Computed values

Pd3NiHf2 (space group P4mm, no. 99); DFT (r2SCAN); electronic density of states at the Fermi level N(E_F) 0.64 per eV per atom
Tl5La3 (space group Cmcm, no. 63); DFT (r2SCAN); per-atom electron population of the occupied Tl(6p) states 1.9; Tl 6p-band center vs. E_F (occupied states) -1.84 eV
TiMnS4 (space group C2/m, no. 12); r2SCAN+rVV10; nearest-neighbour Mn–S distance 2.35 Å; nearest-neighbour Ti–S distance 2.41 Å
NbPN3 (space group Amm2, no. 38); DFT (r2SCAN); mean atomic volume 13.8 Å³ per atom
In5Ag4Sr2 (space group Fmmm, no. 69); DFT (r2SCAN); average Sr Bader charge 1.41 e; average Ag Bader charge -0.56 e; average In Bader charge -0.12 e
Na3MnTi2S6 (space group P-1); DFT (r2SCAN); electron effective mass for density of states calculations 2.7 m_0; N_C (300 K) 1.1e+20 cm^-3; energy distance to the next-lowest conduction band with the same spin orientation 0.05 eV; hole effective mass 2.6 m_0; hole density-of-states effective mass 6.9 m_0; hole effective density of states (Nv) at 300 K 4.6e+20 cm^-3
NbTaNa2Se4 (space group P-6m2, no. 187); DFT (r2SCAN); average Na Bader charge 0.84 e; average Ta Bader charge 1.45 e; average Nb Bader charge 1.37 e; average Se Bader charge -1.13 e
Sr2GeAsN (space group P21/m, no. 11); DFT (r2SCAN); elastic stiffness constant C44 34.7 GPa; elastic stiffness constant C55 25.8 GPa; elastic stiffness constant C66 17.7 GPa; elastic stiffness constant C15 -9.4 GPa; elastic stiffness constant C25 2.4 GPa; elastic stiffness constant C35 8.2 GPa
K2RbOI (space group P4/mmm, no. 123); r2SCAN+rVV10; EFG V_zz (I) 3.27 ×10²¹ V/m²; iodine electric field gradient (EFG) asymmetry parameter 0.00; magnitude of e²qQ/h at the I site 54.4 MHz; highest nuclear quadrupole resonance frequency of iodine 16.3 MHz
C32H26N2 (space group P-1, no. 2); r2SCAN+rVV10; average C Bader charge 0.00 e; average H Bader charge 0.06 e; average N Bader charge -0.81 e
ZrGaInBr6 (space group P-31c, no. 163); r2SCAN+rVV10; mean Bader atomic volume of indium 30.9 Å^3; mean Bader atomic volume of gallium 22.7 Å^3; mean Bader atomic volume of zirconium 13.0 Å^3; mean Bader atomic volume of bromine 39.1 Å^3
Bi2AuPd3Sb6 (space group R-3, no. 148); DFT (r2SCAN); bulk modulus B 88 GPa